Within WC, HfTiMnRu (F-43m, No. 216) is found to have a calculated band gap of 0.0 eV.
Within DFT-PBEsol, a neutral vacant yttrium site (next to 3 P and 2 Se) in Y$_{8}$P$_{4}$Se$_{3}$ (C2/m, No. 12) (30-atom supercell) is found to have a mean density of states in a window of roughly ±0.4 eV centred on E$_{F}$ of 0.388 states/eV per atom.
Within DFT-HSE06, a (11-20)-oriented Ni$_{5}$Cu surface (P-6m2, No. 187) (7.4 Å thick layer) is found to have a calculated band gap of 0.0 eV.
Zinc substituting for nickel (site 4 of 4) in Pd$_{3}$Ni$_{7}$ (P-6m2, No. 187) (14.3% Zn-doped) was studied in AM05, where its mean density of states in a window of roughly ±0.4 eV centred on E$_{F}$ equals 1.417 states/eV per atom, its degree of spin polarisation around E$_{F}$ equals -50.00 %, its cell spin magnetic moment equals 3.793 Bohr magnetons and its highest spin moment of any atom equals 0.746 Bohr magnetons.
a (1 1 0)-oriented ScCuSnS$_{3}$ surface (Cmc2$_{1}$, No. 36) (10.8 Å thick layer) was studied in DFT-r2SCAN, where its electron affinity χ equals 3.7 eV.
FeCoNi$_{3}$Pt$_{3}$ (C2/m, No. 12) was studied in PBEsol+SOC, where its calculated band gap equals 0.0 eV.
Sodium substituting for strontium (next to 8 Ag and 4 Zn) in Sr$_{2}$Ag$_{3}$Zn (Fmmm, No. 69) (site fraction 1/12) was studied in BEEF-vdW (remark: doubtful: it includes the strain energy of another functional's geometry), where its substitution energy E$_{sub}$ equals 1.0 eV.
Within DFT-HSE06, RbBa$_{2}$TaO$_{5}$ (Immm, No. 71) is found to have a volume per atom of 18 Å^3/atom.
BaCaZn (I4mm, No. 107) was studied in PET-OMAD-S (machine-learned potential), where its lowest optical-branch frequency at the BZ center (negative for an imaginary mode) equals 71.85 1/cm.
Na4MoN2S2 (P-1) was studied in PBEsol+DMFT, where its maximum long-time d-shell magnetic moment in the paramagnetic phase equals 0.090 Bohr magnetons and its maximum short-time (τ = 0) d-shell moment equals 1.691 Bohr magnetons.
Pt$_{2}$NiCuAl$_{6}$ (P3m1, No. 156) was studied in DFT-PBEsol, where its formation energy per atom equals -0.7 eV per atom.
Within mBEEF, mercury substituting for indium in La$_{4}$RhIn (C2/c, No. 15) (site fraction 1/4) (remark: doubtful: it includes the strain energy of another functional's geometry) is found to have a substitution energy E$_{sub}$ of 0.0 eV.
Within DFT-HSE06, fluorine substituting for oxygen in NiC$_{4}$N$_{2}$H$_{8}$O$_{4}$ (C2/m, No. 12) (site fraction 1/8) (remark: doubtful: it includes the strain energy of another functional's geometry) is found to have a substitution energy E$_{sub}$ of 1.2 eV.
Within r2SCAN+SOC, barium substituting for rubidium in RbGaH$_{2}$ (Pnma, No. 62) (site fraction 1/16) is found to have a calculated maximum bandgap in the neighbourhood of the Fermi energy of 1.675 eV and a calculated gap between the highest occupied and lowest unoccupied levels of 0.000 eV.
Hf$_{6}$GaBi$_{2}$ (P-62m, No. 189) was studied in DFT-r2SCAN, where its mean density of states in a window of roughly ±0.4 eV centred on E$_{F}$ equals 0.353 states/eV per atom.
The (101) surface of CaCo2As2 (I4/mmm) (7.4 Å film) was studied in DFT-PBEsol, where its E$_{surf}$ equals 1.2 J/m².
Within DFT-r2SCAN, BaMgIn2Ga2 (P-3m1) is found to have a volume per atom of 26 Å^3/atom.
a (1 1 0)-oriented CoPt$_{2}$Pd$_{2}$ surface (I4/mmm, No. 139) (5.7 Å thick layer) was studied in DFT-r2SCAN, where its mean density of states in a window of roughly ±0.2 eV centred on E$_{F}$ equals 1.072 states/eV per atom, its degree of spin polarisation around E$_{F}$ equals -39.48 % and its highest spin moment of any atom equals 2.341 Bohr magnetons.
Ag2SbTe2Se (Cmc21) was studied in DFT-r2SCAN, where its volume per atom equals 31 Å^3/atom.
Lithium substituting for zinc in NaZnP (P6$_{3}$/mmc, No. 194) (site fraction 1/8) was studied in DD-RSH-CAM, where its calculated gap between the highest occupied and lowest unoccupied levels equals 0.000 eV.
The (100) surface of Rh4CoNi5 (C2/m) (19.1 Å film) was studied in r2SCAN+rVV10 (remark: doubtful: it includes the strain energy of another functional's geometry), where its E$_{surf}$ equals 2.7 J/m².
V substituting for Ta (12-fold site) in Ta3B4 (Immm) (1 in 15) was studied in r2SCAN+D3(BJ), where its mean density of states in a window of roughly ±0.4 eV centred on E$_{F}$ equals 0.274 states/eV per atom.
A neutral W vacancy (15-fold site) in V9W4 (R-3m) (52-atom cell) was studied in HISS, where its mean density of states in a window of roughly ±0.4 eV centred on E$_{F}$ equals 0.476 states/eV per atom.
Ruthenium substituting for titanium in Ti$_{2}$C (I4$_{1}$/amd, No. 141) (site fraction 1/16) was studied in r2SCAN+SOC, where its mean density of states in a window of roughly ±0.4 eV centred on E$_{F}$ equals 0.646 states/eV per atom.
Within DFT-HSE06, YZr$_{5}$Zn$_{6}$ (Immm, No. 71) is found to have a calculated band gap of 0.0 eV.
Within DFT-PBEsol, Y$_{3}$Cu$_{2}$Ga$_{9}$ (C2/m, No. 12) is found to have a mean density of states in a window of roughly ±0.4 eV centred on E$_{F}$ of 0.332 states/eV per atom.
Within DFT-r2SCAN, GaAl$_{5}$P$_{5}$As (P3m1, No. 156) is found to have a calculated maximum bandgap in the neighbourhood of the Fermi energy of 1.606 eV and a calculated gap between the highest occupied and lowest unoccupied levels of 1.606 eV.
Within DFT-r2SCAN, Y$_{4}$In$_{3}$GaAl$_{8}$ (I4/mmm, No. 139) is found to have a theoretical density of 5.013 g cm⁻³, an average nearest-neighbour interatomic distance of 3.018 angstrom, an a of 8.707 angstrom, a unit-cell parameter c of 8.612 angstrom, a mean nearest-neighbour (NN) distance of gallium for a coordination number of 12 of 3.022 angstrom and a mean nearest-neighbour (NN) distance of indium for a coordination number of 12 of 3.083 angstrom.
Within DFT-PBEsol, Cd$_{3}$ZnHg$_{2}$O$_{6}$ (C2/m, No. 12) (remark: doubtful) is found to have a hole effective mass m$_{h}$* harmonically averaged over directions of 1.056 m₀.
Within PET-OMat-S (machine-learned potential), neutral antisite nickel on the titanium sublattice (site 2 of 2) in Ti$_{3}$Rh$_{2}$NiGaAl$_{2}$ (Amm2, No. 38) (27-atom supercell, referenced to the pure elements) is found to have an E$_{form}$ of 1.3 eV.
Within HSEsol, a (1 0 0)-oriented Pb$_{5}$S$_{2}$Se$_{3}$ surface (Immm, No. 71) (8.5 Å thick layer) is found to have a calculated direct gap E$_{g}$,dir of 1.700 eV.
Neutral interstitial aluminum in RuAl$_{5}$ (I4/mcm, No. 140) (24-atom supercell) was studied in PBEsol+DMFT, where its maximum long-time d-shell magnetic moment in the paramagnetic phase equals 0.036 Bohr magnetons and its maximum short-time (τ = 0) d-shell moment equals 1.353 Bohr magnetons.